Simulation summary

When CdZnSe2 [R3m] (-2% biaxial strain in the (0001) plane) is calculated with r²SCAN, the lattice strain perpendicular to the (0001) planes is 1.483 %.
When AlB₆N₄P₃ [R3m] ((0001) plane strained biaxially by +3%) is calculated with r²SCAN, the lattice strain perpendicular to the (0001) planes is -0.685 %.
When Ga₂Se₂Te [R-3m] ((0001) plane strained biaxially by -0.5%) is calculated with r2SCAN+rVV10, the lattice strain perpendicular to the (0001) planes is 0.379 %.
When Sn₂HfSiO₆ [R3] ((0001) plane strained biaxially by -2%) is calculated with r2SCAN+rVV10, the lattice strain perpendicular to the (0001) planes is 1.953 %.
When beta-TeO₃ ((0001) plane strained biaxially by -1.2%) is calculated with r²SCAN, the lattice strain perpendicular to the (0001) planes is 0.766 %.
We ran HSE06 on ordered Ga₀.₂₅Al₀.₇₅As₀.₇₅Sb₀.₂₅ [P3m1] ((0001) plane strained biaxially by -1.2%) and found that its lattice strain perpendicular to the (0001) planes is 0.519 %.
We ran GGA-PBEsol on ordered Ga₀.₅Al₀.₅P [R-3m] ((0001) plane strained biaxially by +2%) and found that its lattice strain perpendicular to the (0001) planes is -0.714 %.
When Mg4ZnS3Se2 [R3m] (+0.5% biaxial strain in the (0001) plane) is calculated with r²SCAN, the lattice strain perpendicular to the (0001) planes is -0.361 %.